Simulation summary

Crystal  Space group  Functional  ε″ (interband, 0.5 eV)  ε″ (interband, 0.75 eV)  ε″ (interband, 1 eV)  ε″ (interband, 1.25 eV)  ε″ (interband, 1.5 eV)  ε″ (interband, 2 eV)
Zr4CSb2P  P-3m1, No. 164  r²SCAN  48  30  28  28  24  18